RbFe(SeO4)2 [P321, #150] was studied in r²SCAN+U, where its electrons per atom (filled shells, Rb 4p) equals 6.0, its band centre from the valence band top (filled shells, Rb 4p) equals -7.77 eV, its electrons per atom (filled shells, Fe 3d) equals 5.6, its band centre from the valence band top (filled shells, Fe 3d) equals -5.98 eV, its electrons per atom (filled shells, Se 4p) equals 1.4 and its band centre from the valence band top (filled shells, Se 4p) equals -5.32 eV.
In2AlF9 [P321, #150] was studied in r²SCAN, where its electrons per atom (filled shells, F 2p) equals 5.7 and its band centre from the valence band top (filled shells, F 2p) equals -1.38 eV.
CrPdAu6 [P4/mmm, #123] was studied in r²SCAN, where its electrons per atom (filled shells, Cr 3d) equals 4.9, its band centre from the Fermi level (filled shells, Cr 3d) equals -1.57 eV, its electrons per atom (filled shells, Pd 4d) equals 9.5, its band centre from the Fermi level (filled shells, Pd 4d) equals -2.07 eV, its electrons per atom (filled shells, Au 5d) equals 9.7 and its band centre from the Fermi level (filled shells, Au 5d) equals -4.35 eV.
C6H12CuN6O10 [P-1] was studied in r²SCAN+U+rVV10, where its electrons per atom (filled shells, N 2p) equals 3.3, its band centre from the valence band top (filled shells, N 2p) equals -6.21 eV, its electrons per atom (filled shells, H 1s) equals 0.5 and its band centre from the valence band top (filled shells, H 1s) equals -7.07 eV.
Within r²SCAN+rVV10, MgZrBi2 [P4/mmm, #123] is found to have an electrons per atom (filled shells, Zr 4d) of 3.3, a band centre from the Fermi level (filled shells, Zr 4d) of -1.67 eV, an electrons per atom (filled shells, Bi 6s) of 1.8, a band centre from the Fermi level (filled shells, Bi 6s) of -11.24 eV, an electrons per atom (filled shells, Bi 6p) of 3.7 and a band centre from the Fermi level (filled shells, Bi 6p) of -3.13 eV.
La3Pd4Ga7 [C2/m, #12] was studied in r²SCAN, where its electrons per atom (filled shells, La 5d) equals 2.2, its band centre from the Fermi level (filled shells, La 5d) equals -2.65 eV, its electrons per atom (filled shells, La 4f) equals 0.2, its band centre from the Fermi level (filled shells, La 4f) equals -1.87 eV, its electrons per atom (filled shells, Pd 4d) equals 9.2 and its band centre from the Fermi level (filled shells, Pd 4d) equals -3.46 eV.
Within r²SCAN+U+rVV10, FeTa2F12 [P-1, #2] is found to have an electrons per atom (filled shells, Fe 3d) of 6.1, a band centre from the valence band top (filled shells, Fe 3d) of -3.24 eV, an electrons per atom (filled shells, Ta 5d) of 2.0, a band centre from the valence band top (filled shells, Ta 5d) of -6.69 eV, an electrons per atom (filled shells, F 2p) of 5.5 and a band centre from the valence band top (filled shells, F 2p) of -5.30 eV.
Within r²SCAN, PrCoGe2 [Cmcm] is found to have an electrons per atom (filled shells, Ge 4p) of 2.8 and a band centre from the Fermi level (filled shells, Ge 4p) of -3.07 eV.